{"compound": "Tl2CuMoF6", "space_group": "Fm-3m", "method": "HSE06", "calculated smallest direct band-gap energy Eg,dir [eV]": 2.49, "density ρ [g/cm^3]": 6.97}
{"compound": "orthorhombic NbWC₂", "space_group": "#62", "method": "r2SCAN", "density ρ [g/cm^3]": 11.41, "E_hull (compound itself excluded from the hull) [meV atom⁻¹]": 211, "cohesive energy [eV atom⁻¹]": 7.61, "density of states at the Fermi energy [per eV per atom]": 0.25}
{"compound": "tetragonal YAg₂Ge₂", "space_group": "#139", "method": "r2SCAN", "cell volume per atom [A^3/atom]": 19.6}
{"compound": "rhombohedral NaZn₄As₃", "space_group": "#166", "method": "HSE06", "calculated smallest direct band-gap energy Eg,dir [eV]": 0.79}
{"compound": "monoclinic Mn₃Au₁₁", "space_group": "#12", "method": "r2SCAN", "cell volume per atom [A^3/atom]": 17.0}
{"compound": "La2HgZrO6", "space_group": "Pnnm", "method": "HSE06", "calculated smallest direct band-gap energy Eg,dir [eV]": 4.05}
{"compound": "Ba3TaVO8", "space_group": "P-3", "system": "gap: HSE06, wavelength: 589, thickness: 500", "method": "an independent-particle absorption spectrum (r2SCAN, shifted to HSE06's gap)", "calculated absorption onset relative to the band gap [eV]": 0.40, "n(589 nm)": 2.05, "double refraction for 589 nm light": 0.015}
{"compound": "pyrochlore Mn₂Sb₂O₇", "method": "r2SCAN+U", "maximum local moment m_max [μ_B]": 4.31, "magnetic polarization J [T]": 0.00, "energy gain of the FM state over the most stable alternative spin configuration [meV per magnetic atom]": -5}
{"compound": "triclinic Mn₂Fe₆O₁₁", "space_group": "#1", "method": "r2SCAN+rVV10, by a search for non-collinear orders", "net magnetic moment (non-collinear calculation) [μB per formula unit]": 0.00}
{"compound": "orthorhombic Hf₂N₂Te", "space_group": "#42", "method": "r2SCAN", "cell volume per atom [A^3/atom]": 17.7}
{"compound": "monoclinic Ca₂TiO₄", "space_group": "#4", "method": "r2SCAN", "net spin moment [μB per atom]": 0.00}
{"compound": "cubic Ba₃TeO₆", "space_group": "#225", "method": "r2SCAN", "net spin moment [μB per atom]": 0.00}
{"compound": "monazite-type CaSO4", "space_group": "P21/c", "method": "DD-r2SCANH", "offset of the lowest direct gap above the band gap computed with DD-r²SCANH [eV]": 0.10}
{"compound": "monoclinic LiCr₅Se₈", "space_group": "#12", "method": "r2SCAN", "density ρ [g/cm^3]": 5.22, "E_hull (compound itself excluded from the hull) [meV atom⁻¹]": 42, "cohesive energy [eV atom⁻¹]": 3.68}
{"compound": "Ti3Te4", "space_group": "C2/m", "method": "PBE", "formation energy [eV atom⁻¹]": -0.72}
{"compound": "rhombohedral Ni₂MnTeO₆", "space_group": "#146", "method": "r2SCAN+U", "formation energy [eV atom⁻¹]": -1.41}